{"compound": "WCoB", "space_group": "P21/m", "method": "r2SCAN meta-GGA", "nearest neighbours (Co–B) [Å]": 2.07, "nearest neighbours (W–B) [Å]": 2.34}
{"compound": "FeLaMgNiO₆", "space_group": "Pc", "method": "r²SCAN+U", "nearest neighbours (Fe–O) [Å]": 1.87, "nearest neighbours (Ni–O) [Å]": 1.96, "nearest neighbours (Mg–O) [Å]": 2.15, "nearest neighbours (La–O) [Å]": 2.34}
{"compound": "RbAlP2S7", "space_group": "C2", "method": "r²SCAN+rVV10", "nearest neighbours (P–S) [Å]": 2.02, "nearest neighbours (Al–S) [Å]": 2.40, "nearest neighbours (Rb–S) [Å]": 3.41}
{"compound": "AlBaGe₃", "space_group": "Fmm2", "method": "r2SCAN meta-GGA", "nearest neighbours (Al–Ge) [Å]": 2.64, "nearest neighbours (Ba–Ge) [Å]": 3.44}
{"compound": "MnPd₄Zn₅", "space_group": "P4/mmm", "method": "r2SCAN meta-GGA", "nearest neighbours (Pd–Zn) [Å]": 2.61, "nearest neighbours (Mn–Zn) [Å]": 2.65}
{"compound": "Ca₃Ge₄Ir₂", "space_group": "C2/m", "method": "r2SCAN meta-GGA", "nearest neighbours (Ir–Ge) [Å]": 2.43, "nearest neighbours (Ca–Ge) [Å]": 3.02}
{"compound": "HfTiMn2", "space_group": "P4/mmm", "method": "r2SCAN meta-GGA", "nearest neighbours (Hf–Mn) [Å]": 2.77, "nearest neighbours (Ti–Mn) [Å]": 2.77}
{"compound": "Cs₆GaSb₃", "space_group": "P2₁/m", "method": "r²SCAN+rVV10", "nearest neighbours (Ga–Sb) [Å]": 2.61, "nearest neighbours (Cs–Cs) [Å]": 3.77, "nearest neighbours (Cs–Sb) [Å]": 3.78}
{"compound": "NbCo2B", "space_group": "P21/c", "method": "r2SCAN meta-GGA", "nearest neighbours (Co–B) [Å]": 2.08, "nearest neighbours (Nb–B) [Å]": 2.44}
{"compound": "C₂NbSn₂V₃", "space_group": "P3m1", "method": "r2SCAN meta-GGA", "nearest neighbours (V–C) [Å]": 2.05, "nearest neighbours (Nb–C) [Å]": 2.19, "nearest neighbours (V–Sn) [Å]": 2.87}
{"compound": "MgSb₂Sr", "space_group": "P4/nmm", "method": "r²SCAN+rVV10", "nearest neighbours (Mg–Sb) [Å]": 2.87, "nearest neighbours (Sb–Sb) [Å]": 3.16, "nearest neighbours (Sr–Sb) [Å]": 3.43}
{"compound": "FeMnTi₂", "space_group": "P4/mmm", "method": "r2SCAN meta-GGA", "nearest neighbours (Ti–Fe) [Å]": 2.58, "nearest neighbours (Ti–Mn) [Å]": 2.66}
{"compound": "RuSSe", "space_group": "Pmn2₁", "method": "r2SCAN meta-GGA", "nearest neighbours (Ru–S) [Å]": 2.36, "nearest neighbours (Se–S) [Å]": 2.40}
{"compound": "SrCa7Mn7TiO21", "space_group": "P1", "method": "r²SCAN+U", "nearest neighbours (Ti–O) [Å]": 1.79, "nearest neighbours (Mn–O) [Å]": 1.88, "nearest neighbours (Ca–O) [Å]": 2.25, "nearest neighbours (Sr–O) [Å]": 2.48}
{"compound": "Al₂AmO₆Pu", "space_group": "Cm", "method": "r2SCAN meta-GGA", "nearest neighbours (Al–O) [Å]": 1.88, "nearest neighbours (Pu–O) [Å]": 2.42, "nearest neighbours (Am–O) [Å]": 2.45}
{"compound": "C₃Fe₁₇Ho₂", "space_group": "R-3m", "method": "r2SCAN meta-GGA", "nearest neighbours (Fe–C) [Å]": 1.88, "nearest neighbours (Fe–Fe) [Å]": 2.42, "nearest neighbours (Ho–C) [Å]": 2.51}
{"compound": "Au₂Ge₂Y", "space_group": "I4/mmm", "method": "r2SCAN meta-GGA", "nearest neighbours (Ge–Ge) [Å]": 2.39, "nearest neighbours (Au–Ge) [Å]": 2.60, "nearest neighbours (Y–Ge) [Å]": 3.29}
{"compound": "BaCr₂O₈Pd", "space_group": "P-3", "method": "r2SCAN meta-GGA", "nearest neighbours (Cr–O) [Å]": 1.63, "nearest neighbours (Pd–O) [Å]": 2.13, "nearest neighbours (Ba–O) [Å]": 2.89}
{"compound": "Cu₂LiO₂", "space_group": "Pnma", "method": "r2SCAN meta-GGA", "nearest neighbours (Cu–O) [Å]": 1.85, "nearest neighbours (Li–O) [Å]": 2.05}
{"compound": "CeLi₄Np₃S₈", "space_group": "R-3m", "method": "r2SCAN meta-GGA", "nearest neighbours (Li–S) [Å]": 2.77, "nearest neighbours (Np–S) [Å]": 2.81, "nearest neighbours (Ce–S) [Å]": 2.84}
{"compound": "Pa2FePt3Si4", "space_group": "P-4m2", "method": "r2SCAN meta-GGA", "nearest neighbours (Pt–Si) [Å]": 2.40, "nearest neighbours (Fe–Si) [Å]": 2.42, "nearest neighbours (Pa–Fe) [Å]": 3.11}
{"compound": "C16H14BrNO4", "space_group": "P21", "method": "r²SCAN+rVV10", "nearest neighbours (C–H) [Å]": 1.08, "nearest neighbours (C–O) [Å]": 1.21, "nearest neighbours (C–C) [Å]": 1.33, "nearest neighbours (C–N) [Å]": 1.36, "nearest neighbours (C–Br) [Å]": 1.88}
{"compound": "C₇H₅Cl₂N₃", "space_group": "P-1", "method": "r²SCAN+rVV10", "nearest neighbours (H–N) [Å]": 1.02, "nearest neighbours (C–H) [Å]": 1.07, "nearest neighbours (C–C) [Å]": 1.20, "nearest neighbours (C–N) [Å]": 1.31, "nearest neighbours (C–Cl) [Å]": 1.73}
{"compound": "C₁₆H₁₂Br₂N₄Zn", "space_group": "P-1", "method": "r²SCAN+rVV10", "nearest neighbours (C–H) [Å]": 1.08, "nearest neighbours (C–N) [Å]": 1.31, "nearest neighbours (Zn–N) [Å]": 2.06, "nearest neighbours (Zn–Br) [Å]": 2.37}
{"compound": "Pb2Cl3F", "space_group": "C2/m", "method": "r²SCAN+rVV10", "nearest neighbours (Pb–F) [Å]": 2.48, "nearest neighbours (Pb–Cl) [Å]": 2.83}
{"compound": "ordered Ta₁.₅Nb₀.₅Co", "space_group": "Fmm2", "method": "r2SCAN meta-GGA", "nearest neighbours (Co–Co) [Å]": 2.49, "nearest neighbours (Ta–Co) [Å]": 2.59, "nearest neighbours (Nb–Co) [Å]": 2.61}
{"compound": "Ce2AuP3", "space_group": "Pnma", "method": "r2SCAN meta-GGA", "nearest neighbours (P–P) [Å]": 2.18, "nearest neighbours (Au–P) [Å]": 2.46, "nearest neighbours (Ce–P) [Å]": 2.90}
{"compound": "BiPd₂Sr", "space_group": "R-3m", "method": "r²SCAN+rVV10", "nearest neighbours (Pd–Bi) [Å]": 2.77, "nearest neighbours (Sr–Pd) [Å]": 3.05}
{"compound": "C₁₆H₁₀F₂O₃", "space_group": "P-1", "method": "r²SCAN+rVV10", "nearest neighbours (C–H) [Å]": 1.08, "nearest neighbours (C–O) [Å]": 1.24, "nearest neighbours (C–F) [Å]": 1.34, "nearest neighbours (C–C) [Å]": 1.36}
{"compound": "4H-BaCrO3", "space_group": "P63/mmc", "method": "r²SCAN+U", "nearest neighbours (Cr–O) [Å]": 1.93, "nearest neighbours (Ba–O) [Å]": 2.83}
{"compound": "Cl₆Fr₃Mo", "space_group": "P-31c", "method": "r²SCAN+U+rVV10", "nearest neighbours (Mo–Cl) [Å]": 2.49, "nearest neighbours (Fr–Cl) [Å]": 3.44}
{"compound": "Li2VI4", "space_group": "Cmmm", "method": "r²SCAN+U+rVV10", "nearest neighbours (V–I) [Å]": 2.88, "nearest neighbours (Li–I) [Å]": 2.95}